According to harmonic phonons in HSE06 (as a correction to r²SCAN's), antifluorite Li2Se in Fm-3m has an average phonon frequency (HSE06) of 251 1/cm, a HSE06 zero-point energy of 46.6 meV/atom, a minimum HSE06 phonon frequency at q-points that double the primitive cell (imaginary shown as negative) of 86.1 1/cm and a HSE06 maximum phonon frequency ω_max of 465 1/cm. At the harmonic phonons in HSE06 (as a correction to r²SCAN's) level, willemite (Zn2SiO4) shows an average phonon frequency (HSE06) of 427 1/cm, a HSE06 zero-point energy of 79.4 meV/atom, a minimum phonon frequency over cell-doubling q-points from HSE06 (negative values denote imaginary frequencies) of 46 1/cm, a HSE06 maximum phonon frequency ω_max of 1007 1/cm, a HSE06-calculated single-axis √⟨u²⟩ of O at T = 0 K of 0.0568 Å and an average force constant of oxygen (HSE06) of 309 N/m. At the harmonic phonons in HSE06 (as a correction to r²SCAN's) level, Al2Si2O7 in C2/c shows an average phonon frequency (HSE06) of 540 1/cm, a HSE06 zero-point energy of 100.3 meV/atom, a minimum phonon frequency over cell-doubling q-points from HSE06 (negative values denote imaginary frequencies) of 97 1/cm, a HSE06 maximum phonon frequency ω_max of 1187 1/cm, a HSE06-calculated single-axis √⟨u²⟩ of O at T = 0 K of 0.0534 Å and an average force constant of oxygen (HSE06) of 371 N/m. At the harmonic phonons in HSE06 (as a correction to r²SCAN's) level, Mg2TeO5 in C2/c shows an average phonon frequency (HSE06) of 415 1/cm, a HSE06 zero-point energy of 77.2 meV/atom, a minimum phonon frequency over cell-doubling q-points from HSE06 (negative values denote imaginary frequencies) of 71 1/cm, a HSE06 maximum phonon frequency ω_max of 855 1/cm, a HSE06-calculated single-axis √⟨u²⟩ of O at T = 0 K of 0.0531 Å and an average force constant of oxygen (HSE06) of 258 N/m. At the harmonic phonons in HSE06 (as a correction to r²SCAN's) level, Al5O9B in Cmc21 shows an average phonon frequency (HSE06) of 539.5 1/cm, a HSE06 zero-point energy of 100.3 meV/atom, a minimum phonon frequency over cell-doubling q-points from HSE06 (negative values denote imaginary frequencies) of 90 1/cm and a phonon ω_max (HSE06) of 1456 1/cm. According to harmonic phonons in HSE06 (as a correction to r²SCAN's), Cu2BaO2 in I41/amd has an average phonon frequency (HSE06) of 239 1/cm, a HSE06 zero-point energy of 44.5 meV/atom, a minimum HSE06 phonon frequency at q-points that double the primitive cell (imaginary shown as negative) of 46.2 1/cm and a HSE06 maximum phonon frequency ω_max of 634 1/cm. At the harmonic phonons in HSE06 (as a correction to r²SCAN's) level, SnBeAsP in Cc shows an average phonon frequency (HSE06) of 277 1/cm, a HSE06 zero-point energy of 51.5 meV/atom, a minimum phonon frequency over cell-doubling q-points from HSE06 (negative values denote imaginary frequencies) of 66 1/cm, a HSE06 maximum phonon frequency ω_max of 589 1/cm, a HSE06-calculated single-axis √⟨u²⟩ of Sn at T = 0 K of 0.0364 Å and an average force constant of tin (HSE06) of 196 N/m. According to harmonic phonons in HSE06 (as a correction to r²SCAN's), Ti2Sc2O7 in C2/m has an average phonon frequency (HSE06) of 392 1/cm, a HSE06 zero-point energy of 72.8 meV/atom, a minimum phonon frequency over cell-doubling q-points from HSE06 (negative values denote imaginary frequencies) of 81 1/cm, a HSE06 maximum phonon frequency ω_max of 1000 1/cm, an average force constant of titanium (HSE06) of 512 N/m and a HSE06 Ti-projected mean phonon frequency of 373 1/cm.